Computed values

low-density a-InGaZnO4 (ρ = 5.24 g/cm³), Ga atom (bonded to 4 O; 3.28 Å from the defect) at interstitial H (charge +1; as a hydroxyl; nearest metals In at 2.6 Å, Zn at 2.7 Å, Zn at 2.7 Å, Zn at 2.7 Å and Ga at 3.3 Å)
functional: LAK on r2SCAN geometries
remark: such values missed their lab check; a learned potential made the glass; the sign means little, as η is near 1
NQCC C_Q for Ga-71: 7.8 MHz